compound  space group  case  theory  result
GdIr2  Fd-3m  (1 0 0) face, outermost layer half a layer of Gd, subsurface 2 Ir  r2SCAN  Gd magnetic moment (topmost sites, within atomic spheres) 7.13 Bohr magnetons
Mg2Co3O8  P-1  (011) surface, ending in O over O and MgCo  r2SCAN+U  Co magnetic moment (topmost sites, within atomic spheres) 0.55 Bohr magnetons
Rb2CuBr2Cl2  Cmce  (1 1 0) face, outermost layer Cl, subsurface Br  r2SCAN+rVV10  Cu magnetic moment (topmost sites, within atomic spheres) 0.55 Bohr magnetons
CuCdF4  I4/mcm  (1 1 2) face, outermost layer F, subsurface 2 F  r2SCAN  Cu magnetic moment (topmost sites, within atomic spheres) 0.75 Bohr magnetons
CrP3O9  P21/c  (010) surface, ending in O over PO  r2SCAN+U  Cr magnetic moment (topmost sites, within atomic spheres) 2.38 Bohr magnetons
Eu2Os3B5  C2  (1 0 0) face, outermost layer Eu, subsurface B  r2SCAN  Eu magnetic moment (topmost sites, within atomic spheres) 6.72 Bohr magnetons
La5V3O7S6  Pmmn  (0 0 1) face, outermost layer S, subsurface 2 La  r2SCAN  V magnetic moment (topmost sites, within atomic spheres) 1.36 Bohr magnetons
Mn2FeB2  P4/mbm  (201) surface, ending in B over Mn  r2SCAN  Mn magnetic moment (topmost sites, within atomic spheres) 2.89 Bohr magnetons; Fe magnetic moment (topmost sites, within atomic spheres) 2.63 Bohr magnetons